{"compound": "sinoite (disilicon dinitride oxide)", "system": "point defect P_Si, net spin 0 μB at charge +1 and 1 μB at charge 0", "method": "HISS", "remark": "one charge is never the lowest (negative U); such values missed their lab check", "vertical excitation energy from the defect level to the CBM, initial charge state 0 [eV]": 4.33, "Eem for hole capture at q = 0 (vertical, if radiative) [eV]": 3.10}
{"compound": "isolated Ir atom dissolved in a-SiOₓ of composition x = 1.75", "system": "charge +3, Fermi level at mid-gap, mean over cells' lowest sites", "method": "DD-PBE0 on r2SCAN geometries", "remark": "not checked against measurements; the glass is a bond-switching model", "incorporation energy relative to an isolated Ir atom [eV]": 1.84}
{"compound": "a-In–Ga–Zn–O with cation ratio In:Ga:Zn = 1:4:1", "system": "O atom (neighbours Ga at 1.89 Å (which has 4 O), Ga at 1.93 Å (4 O), Ga at 1.95 Å (4 O); 2.32 Å from the defect) at an O vacancy with one H 2.5 Å away (charge +1; as H on metal; the missing O was bonded to 3 Ga; the metals nearest to the vacant site are Ga at 1.8 Å, Ga at 2.2 Å, Ga at 2.3 Å, Zn at 2.8 Å and Ga at 3.1 Å)", "method": "r²SCAN", "remark": "such values missed their lab check; a learned potential made the glass", "¹⁷O C_Q [MHz]": 6.70, "EFG asymmetry parameter η": 0.16}
{"compound": "4H-SiC", "space_group": "P63mc", "system": "P on Si's site next to vanadium (V, which isn't a vacancy) on Si's site, 4H polytype, charge +1, spin 1/2, on the quasi-cubic site of Si and the quasi-cubic site of Si, about C1 symmetry, nucleus: P with 4 C at 1.78 to 1.82 Å, part of the defect, 3.12 Å from the atom with the most spin", "method": "r2SCAN on HSE06 geometries", "remark": "the isotropic part lacks core polarization", "³¹P Fermi contact hyperfine constant [MHz]": 106, "³¹P anisotropic hyperfine coupling constant b (A∥ = a + 2b) [MHz]": 5.85}
{"compound": "amorphous GaZnO_x (Ga/Zn = 1/2)", "system": "Ga atom (bonded to 4 O; 2.40 Å from the defect) at interstitial H (charge +1; as a hydroxyl; nearest metals Zn at 2.4 Å, Ga at 2.4 Å, Zn at 2.5 Å, Zn at 2.7 Å and Ga at 2.9 Å)", "method": "HSE06 on r2SCAN geometries", "remark": "such values missed their lab check; a learned potential made the glass", "⁷¹Ga quadrupole coupling constant (C_Q) [MHz]": -22.8}
{"compound": "zircon-type ZrSiO4", "system": "La_Zr–P_Si, in its lowest form at each charge", "method": "r²SCAN", "remark": "not checked against measurements", "relaxation volume in charge state 0 [Å^3]": 15.6, "dE_f/dε for biaxial strain in the (001) plane, tension positive, q = 0 [meV/%]": -334, "lowest slope of formation energy vs. tensile strain among defect orientations, uniaxial stress along [100], charge 0 [meV/%]": -161, "strain derivative of the defect formation energy for uniaxial stress along [100] (tensile strain positive), charge state 0, maximum over defect orientations [meV/%]": -158}
{"compound": "alpha-alumina", "system": "Ga_Al–Ga_Al, charge -1, spin 1/2, about C1 symmetry, nucleus: O with 2 Al at 1.79 to 1.86 Å and 2 Ga at 1.99 to 2.00 Å, 2.0 Å from the atom with the most spin", "method": "PBEsol on HSE06 geometries", "remark": "this charge is never the stable one", "¹⁷O hyperfine coupling (Axx + Ayy + Azz)/3 [MHz]": -170, "axial component of the ¹⁷O hyperfine tensor, (A∥ − A_iso)/2 [MHz]": -14.1, "net unpaired spin inside the atomic Voronoi polyhedron [electrons]": 0.102}
{"compound": "amorphous Ta2O5 with 4.7 OH per nm²", "system": "O atom (bonded to Mo, and to Ta of the surface) of intact adsorbed MoO2Cl2, coverage 0.79 per nm²", "method": "PBEsol ΔSCF on r2SCAN+rVV10 geometries", "remark": "not checked against measurements; one small patch, and a learned potential made the glass; the surface is metastable, as it has a lower form", "O 1s binding energy minus that of O bonded to Mo in gaseous MoO2Cl2 [eV]": -2.76}
{"compound": "cobalt disilicide", "space_group": "Fm-3m, #225", "system": "point defect Bi_Si, rich limits set by the pure elements or spontaneous vacancies, ignoring other compounds", "method": "optB86b-vdW on r2SCAN geometries", "remark": "not checked against measurements", "heat of solution of bulk bismuth at the Co-rich limit [eV]": 2.52, "heat of solution of bulk bismuth at the Si-rich limit [eV]": 3.20}
{"compound": "hydroxylated hexagonal La2O3(0001), with 10.0 OH per nm²", "system": "reaction O-H* + O-La(OH)2* → (O)2La(OH)* + H2O (condensation; following O-H* + LaCp3 → O-La(C5H5)2* + CpH and then O-La(C5H5)2* + H2O → O-La(C5H5)(OH)* + CpH and then O-La(C5H5)(OH)* + H2O → O-La(OH)2* + CpH; the grafted La is bonded to one O and two OH of the surface), 1.20 nm² cell", "method": "r2SCAN+rVV10", "remark": "not checked against measurements", "energy barrier [eV]": 0.59, "activation energy of the reverse reaction starting from the adsorbed products [eV]": 0.02, "overall kinetic barrier for reaction and desorption (largest cumulative climb between any state and a later one) [eV]": 1.60}
{"compound": "amorphous In-Ga oxide (In:Ga = 3:1)", "system": "O atom (bonded to 2 In and 1 Ga at 1.82 to 2.15 Å), defect-free, quenched sample 7", "method": "r²SCAN", "remark": "such values missed their lab check; a learned potential made the glass; the sign means little, as η is near 1", "¹⁷O C_Q [MHz]": -3.46, "EFG asymmetry parameter η": 1}
{"compound": "5-atom Mg cluster on the Al(111) surface", "system": "unreacted with the surface", "method": "GGA-PBEsol", "remark": "the same calculation in r2SCAN+rVV10 missed its lab check", "ΔE(upright or heaped − flat-lying) [eV]": 0.43}
{"compound": "gaseous Hf(NEt2)2", "system": "name: bis(diethylamido)hafnium", "method": "G0W0@ωB97X-D3(BJ)//ωB97X-D3(BJ)", "remark": "not checked against measurements", "vertical ionization energy from occupied level 13 (counted from the HOMO, degenerate levels as one) [eV]": 16.4, "vertical ionization energy from occupied level 14 (counted from the HOMO, degenerate levels as one) [eV]": 18.6, "vertical ionization energy from occupied level 15 (counted from the HOMO, degenerate levels as one) [eV]": 20.8, "vertical ionization energy from occupied level 16 (counted from the HOMO, degenerate levels as one) [eV]": 22.8, "vertical ionization energy from occupied level 17 (counted from the HOMO, degenerate levels as one) [eV]": 24.1, "vertical ionization energy from occupied level 18 (counted from the HOMO, degenerate levels as one) [eV]": 26.9}
{"compound": "Br-covered RuAl(110) (1.0 Br/nm² on the terrace)", "system": "etch step *Ru + *Br → RuBr(g) (the Ru is an adatom, and takes Br from the terrace), 1.00 nm² cell", "method": "r2SCAN+rVV10", "remark": "r2SCAN+rVV10's magnetism here may be an artefact", "net Bader charge on the reacting Br atom at the saddle point [e]": -0.52}
{"compound": "gaseous ZnS", "system": "name: zinc monosulfide", "method": "binary-encounter-Bethe (BEB) theory on G0W0 levels//ωB97X-D3(BJ)", "remark": "this method missed its lab check", "total electron-impact ionization cross section at the peak [Å²]": 8.33}
{"compound": "In2O3 in the amorphous phase", "system": "In atom (bonded to 5 O; to 6 O without the defect; 3.97 Å from the defect) at interstitial H (charge -1; as a hydroxyl; nearest metals In at 2.3 Å, In at 2.7 Å, In at 2.7 Å, In at 2.8 Å and In at 3.1 Å)", "method": "r²SCAN", "remark": "such values missed their lab check, which had only other elements; a learned potential made the glass; it may ionize in a larger cell; metals trap two of the electrons, and in HSE06 such forms are almost never as stable as charge +1; includes a lasting rearrangement of the glass", "nuclear quadrupole interaction constant C_Q(¹¹⁵In) [MHz]": -196, "EFG asymmetry parameter η": 0.49}
{"compound": "aqueous Si-N scission with OH⁻ as the etching species (SiF3-NHCH3 cluster for SiCN)", "system": "3 further explicit waters, etchant at 1 mol/L, a second alternative to the lowest path found, associative path", "method": "ωB97M-V/C-PCM//B3LYP-D4", "remark": "this method missed its lab check; ωB97M-V's Si-N barriers are far below those from measured etch rates", "Δ‡G at 25 °C (greatest increase from the reactants or any preceding local minimum) [kJ mol⁻¹]": 42.3}
{"compound": "solid C12H24B3N3 (SMILES C1CCN2B(C1)N1CCCCB1N1CCCCB21)", "system": "molecular crystal, space group C2/c, 4 formula units per primitive cell, an ordered model of a disordered crystal", "method": "rev-vdW-DF2", "density [g/cc]": 1.236, "unit-cell length along the unique axis [angstrom]": 17.514}
{"compound": "aqueous cleavage of the Si-O bond of Si(CH3)2-O in the ring Si(CH3)2O(SiH2O) (a cluster model of a low-k organosilicate) by water", "system": "3 further explicit waters, in pure water, associative path", "method": "ωB97M-V/SMD//B3LYP-D4", "remark": "this method missed its lab check", "ΔE‡_elec(gas) contribution to ΔG‡ (25 °C) [kJ mol⁻¹]": 38.8, "continuum solvation contribution to ΔG‡ at 25 °C [kJ mol⁻¹]": -38.4, "ΔZPE‡ at 25 °C [kJ mol⁻¹]": 8.0, "thermal enthalpy correction to ΔG‡ (excluding ZPE) at 25 °C [kJ mol⁻¹]": -1.0, "entropic contribution (−TΔS‡) to the Gibbs free energy of activation at 25 °C [kJ mol⁻¹]": 45.4}
{"compound": "reaction Ir(CH2CHCHCH2)(Cp)* → Ir(CH2CHCHCH2)* + (Cp)* on Ir(111) precovered with 7.4 O per nm²", "system": "1.61 nm² cell", "method": "optB88-vdW//rev-vdW-DF2", "remark": "the same calculation in rev-vdW-DF2 missed its lab check on clean surfaces' barriers; DFT didn't follow the whole path", "transition-state energy relative to the adsorbed reactant [eV]": 1.04}
{"compound": "product complex of the gas-phase ligand exchange Ni(Me-amd)2 + SiH2Cl2 → Ni(Me-amd)Cl + SiH2ClN(C(CH3)(NCH3))(CH3)", "system": "singlet; Me-amd: N,N'-dimethylacetamidinate", "method": "ωB97X-D3(BJ)", "remark": "spin-contaminated", "r(Si–N) for the bond made in the reaction [angstrom]": 1.79, "Si-N Mayer bond order (bond formed by the reaction)": 0.89}
{"compound": "vacuum-separated Hf0.5Zr0.5O2 (100) slab containing 6 cation planes and constructed from the antipolar orthorhombic structure (space group Pbca)", "system": "indexed on a 10.0 × 5.2 × 5.1 Å cell, Hf and Zr in alternate planes, with 1 HF taken up on each face per 27 Å² cell", "method": "r2SCAN+rVV10", "remark": "the same calculation in HSE06 missed its lab check; sensitive to the arrangement of H; the k-mesh can miss a band edge", "ionization energy from the bulk VBM averaged over both surfaces [eV]": 8.24}
{"compound": "aqueous conversion of [Hf(C4H2O4)(OH)2(H2O)5] (dodecahedral, singlet, ligand bound by 1 carboxyl O) to [Hf(C4H3O4)(OH)3(H2O)2] (octahedral, singlet, ligand bound by 1 carboxyl O, protonated at carboxyl O)", "system": "balanced by liquid water; ligand, in any protonation state: maleate", "method": "LC-ωPBE-D3(BJ)/SMD//B3LYP-D4 with no outer waters", "remark": "not checked against measurements", "Gibbs energy change under standard-state conditions at 25 °C [kJ mol⁻¹]": -26.9}
{"compound": "amorphous GaZnO_x (Ga/Zn = 2/1)", "system": "Ga atom (bonded to 4 O; 2.67 Å from the defect) at interstitial H (charge +1; as a hydroxyl; nearest metals Zn at 2.4 Å, Ga at 2.4 Å, Ga at 2.5 Å, Zn at 2.6 Å and Ga at 2.7 Å)", "method": "HSE06 on r2SCAN geometries", "remark": "such values missed their lab check; a learned potential made the glass; the sign means little, as η is near 1", "⁷¹Ga quadrupole coupling constant (C_Q) [MHz]": -11.2}
{"compound": "amorphous SiO2 with 4.1 OH per nm²", "system": "band of the O-H stretch of hydrogen-bonded OH bonded to Mo and Si (one mode per cell) at the reacting site before the step O-H* + O-MoOCl3* → (O)2MoOCl2* + HCl (earlier: MoOCl4 binds at O-H and loses Cl as HCl), 1.5 nm² cell", "method": "GGA-PBEsol", "remark": "not checked against measurements; one small patch, and a learned potential made the glass", "per-cell infrared absorption intensity for light polarized normal to the surface [km/mol]": 110}
{"compound": "polar orthorhombic hafnium oxide", "space_group": "Pca2_1, #29", "system": "Y_Hf–H_i, charge +1, spin 1/2, about C1 symmetry, nucleus: Hf with 7 O at 2.05 to 2.22 Å, 2.15 Å from the atom with the most spin", "method": "r2SCAN on HSE06 geometries", "remark": "the electron may be partly the host's own", "net unpaired spin inside the atomic Voronoi polyhedron [electrons]": -0.016}
{"compound": "clean Ge(100)-p(2×2) with buckled dimers", "system": "reaction ZnEt2 → ZnEt* + Et* (dissociative adsorption), 1.28 nm² cell", "method": "r2SCAN+rVV10", "remark": "this method missed its lab check on barriers; no saddle was found; the barrier from the intact adsorbed state is unknown", "ΔE‡ (from the start of the path) [eV]": 0.00}
{"compound": "(110) surface of silicon with every outermost atom terminated by a single hydrogen atom", "system": "etch step (*Si)(*SiH)2Si• + CH3Cl(g) → (*Si)(*SiH)2SiCl + CH3(g) (the dangling bond taking Cl from CH3Cl), 1.25 nm² cell", "method": "HSE06-D3(BJ)//r2SCAN+rVV10 with a ωB97M-V cluster correction", "remark": "not checked against measurements", "reactant adsorption energy (negative if bound) [eV]": -0.22, "E_rxn (non-interacting products minus non-interacting reactants) [eV]": -0.55, "ΔE (separated reactants → adsorbed products) [eV]": -0.66, "energy required to desorb the volatile reaction product [eV]": 0.11}
{"compound": "amorphous GaZnO_x (Ga/Zn = 5/1)", "system": "O atom (bonded to 3 Ga; 2.82 Å from the defect) at an O vacancy (charge 0; the missing O was bonded to 2 Ga and 1 Zn; nearest metals Ga at 1.4 Å, Ga at 1.6 Å, Zn at 2.3 Å, Ga at 2.8 Å and Ga at 3.2 Å)", "method": "HSE06 on r2SCAN geometries", "remark": "such values missed their lab check; a learned potential made the glass", "¹⁷O C_Q [MHz]": 5.35}
{"compound": "Ru(0001) (clean surface)", "system": "Cl atom (bonded to Si) of intact adsorbed SiMeCl3, coverage 0.99 per nm²", "method": "r2SCAN ΔSCF on r2SCAN+rVV10 geometries", "remark": "not checked against measurements; at best metastable, as a reacted form is lower", "initial-state part of the Cl 2p3/2 shift (relative to Cl bonded to Si in gaseous SiMeCl3, after adding the adsorbate-free surface's work function) [eV]": 1.29}
{"compound": "a free-standing (001) film of 4 cation layers cut from α-PbO2-type (Pbcn) SnO2", "system": "indexed on a 4.7 × 5.7 × 5.2 Å cell, bare", "method": "PBEsol on r2SCAN+rVV10 geometries", "remark": "not checked against measurements; it may have no barrier to the lower form; only metastable", "absolute vacuum-level difference between the two surfaces [eV]": 0.00}
{"compound": "N_O near the a-SiO2/a-InGaZnO4 interface", "system": "1.3 Å into the amorphous InGaZnO4 from interface 1, at a site bonded to 1 Ga + 2 In", "method": "HSE", "remark": "one site in one model; includes a wider rearrangement of the stack; not converged with the cell's size; this method missed its lab check", "effective correlation energy U_eff at charge state +2 [eV]": 0.12, "effective correlation energy U_eff at charge state +1 [eV]": -0.68}